We ran DFT (r2SCAN) on amorphous W4N with one W atom replaced by V (mean over sites) (remark: not checked against measurements; a learned potential made the glass; some hops differ from the host atom's; sites were chosen for an easy hop of the host's atom) and found that its vacancy binding energy, E_b, with a neighbouring W vacancy (positive if attractive) is -0.10 eV and its vacancy-mechanism activation energy referenced to W self-diffusion, ΔE_m − E_b with E_b positive for attraction is -0.06 eV.
We ran PBEsol on r2SCAN geometries on W-site Li in amorphous WSi2 (mean over sites) (remark: not checked against measurements; a learned potential made the glass; some hops don't start from their lowest state; sites were chosen for an easy hop of the host's atom) and found that its vacancy binding energy, E_b, with a neighbouring W vacancy (positive if attractive) is 0.13 eV, its E_m into a neighbouring V_W is 0.66 eV and its vacancy-mechanism activation energy referenced to W self-diffusion, ΔE_m − E_b with E_b positive for attraction is -2.00 eV.
When W-site P in amorphous W50Si20N30 (mean over sites) is calculated with DFT (r2SCAN) (remark: not checked against measurements; a learned potential made the glass; some hops differ from the host atom's; some hops don't start from their lowest state; only 2 sites gave a value; sites were chosen for an easy hop of the host's atom), the vacancy binding energy, E_b, with a neighbouring W vacancy (positive if attractive) is 0.49 eV and the vacancy-mechanism activation energy referenced to W self-diffusion, ΔE_m − E_b with E_b positive for attraction is -0.80 eV.